crystal	space group	method	static permittivity
PbAg2Br4	C2/m	r2SCAN	19.3